1. (100) surface of body-centred tetragonal (P42/mnm) ZnO, μ$_{H2O}$ − E$_{H2O}$(gas) = -1.0 eV at 0 K, lowest-energy termination among those considered: r2SCAN+rVV10 (remark: not checked against measurements) water uptake per unit area 5.6 H2O per nm²
2. (100) surface of body-centred tetragonal (P42/mnm) GaN, μ$_{H2O}$ − E$_{H2O}$(gas) = -1.5 eV at 0 K, lowest-energy termination among those considered: r2SCAN+rVV10 (remark: not checked against measurements) water uptake per unit area 5.7 H2O per nm²